DFT results

formula & space group & system & method & remark & result & experiment \\
\hline
Mn4O5 & Cmcm & - & DFT-HSE06 & not the ground state & theoretical band gap 0.00 eV & - \\
AgGaSeTe & Cc & +2.4% biaxial strain in the (001) plane & DFT-PBE & doubtful: the gap is so narrow that the bands may be inverted & mean electron effective mass 0.05 electron masses & - \\
Zn4ZrP2Sb2 & P4/mmm & - & DFT (LDA) & - & density of states within about 0.2 eV of the Fermi level 0.211 states/eV per atom & - \\
InGa2P3 & P3m1 & -3.6% biaxial strain in the (11-20) plane & GFN1-xTB (tight binding) & - & lowest optical phonon at the zone centre (negative if imaginary) 43.78 cm⁻¹ & - \\
Pt2GeSi & Pmc21 & -2% biaxial strain in the (001) plane & PW91 & - & theoretical band gap 0.00 eV & - \\
scandium aluminum nitride ScAlN$_{2}$ & P3m1 & - & GW (G₀W₀@PBE) & - & theoretical band gap 4.27 eV & - \\
barium zinc sulfide Ba$_{2}$ZnS$_{3}$ & P$\bar{6}$ & - & PBEsol+D3(BJ) & - & mean electron effective mass 0.53 electron masses & - \\
B2 RhAl & Pm$\bar{3}$m & - & DFT-r2SCAN & - & elastic constant C44 116.8 GPa; Poisson's ratio (Hill average) 0.294; longitudinal speed of sound in a polycrystal 6.540 km/s; transverse speed of sound in a polycrystal 3.532 km/s; elastic Debye temperature 494.6 K & - \\
Zr$_{5}$Te$_{2}$Se$_{2}$ & C2/m & +2% biaxial strain in the (100) plane, other dimensions held & MACE-MPA-0 (machine-learned potential) & - & energy relative to the unstrained cell 8.198 meV/atom; mean in-plane stress, positive in tension 2.607 GPa & - \\
AlGa5N6 & Amm2 & at 1 GPa & r²SCAN+rVV10 & - & theoretical band gap 1.77 eV & - \\
anti-Ruddlesden-Popper Sr$_{4}$Sb$_{2}$O & I4/mmm & - & HSE06@PBE & - & theoretical smallest direct gap 1.831 eV & - \\
lead zirconium titanium oxide Pb$_{2}$ZrTiO$_{6}$ & Pmm2 & - & DFT-HSE06 & - & theoretical band gap 3.60 eV & - \\
lithium tin oxide Li$_{8}$SnO$_{6}$ & P6$_{3}$cm & - & MACE-MPA-0 (machine-learned potential) & without LO-TO splitting & highest zone-center phonon frequency 635 cm⁻¹ & - \\
potassium yttrium hafnium selenide KYHf$_{2}$Se$_{6}$ & Amm2 & - & DFT-r2SCAN & doubtful: it includes the strain energy of another functional's geometry & formation energy -1.48 eV per atom & - \\
dhcp Co & P6$_{3}$/mmc & - & DFT-PBEsol & - & density of states within about 0.2 eV of the Fermi level 0.894 states/eV per atom; mean Fermi velocity 3.321 10⁵ m/s; spin polarisation near the Fermi level -63.58 %; largest spin moment on one atom 1.659 μB & Co (phase not stated): ordered moment 1.71 μB (for Co, spin moment, 3d plus 4s, neutron diffraction) \\
Mo4S5Te3 & Pm & +3% uniaxial strain along [010] & DFT (LDA) & doubtful: the gap is so narrow that the bands may be crossed or inverted & theoretical smallest direct gap 0.828 eV & - \\
Mo$_{6}$Cr$_{7}$ intermetallic & R$\bar{3}$m & - & MACE-MPA-0 (machine-learned potential) & - & elastic constant C44 63.23 GPa & - \\
barium ruthenium niobium oxide Ba$_{2}$RuNbO$_{6}$ & P4/mmm & +2% uniaxial strain along [110] & DFT-PBEsol & - & net magnetic moment 0.10 μB per atom & - \\
Zr$_{6}$Au$_{2}$Cu intermetallic & C2/m & - & EAM (force field) & doubtful: it relaxed to a cell whose proportions differ from the given one's by over 8% & bulk modulus 116 GPa & - \\
ZrGeSi4N8 & Pm & - & DFT-PBEsol & - & hole mass (harmonic mean over directions) 1.276 m_e & - \\
CoNiCuAl3 & Amm2 & - & EAM (force field) & - & volume 13.3 Å³ per atom & - \\
Cu$_{2}$PtNi intermetallic & Cmmm & - & PET-OMat-S (machine-learned potential) & - & formation energy -0.04 eV per atom & - \\
Cd$_{6}$S$_{3}$Se$_{2}$Te & P3m1 & - & Stillinger-Weber (force field) & without LO-TO splitting & highest zone-center phonon frequency 364 cm⁻¹ & - \\
Au5Bi & R32 & - & PET-OMAD-S (machine-learned potential) & - & lowest optical phonon at the zone centre (negative if imaginary) -34.59 cm⁻¹ & - \\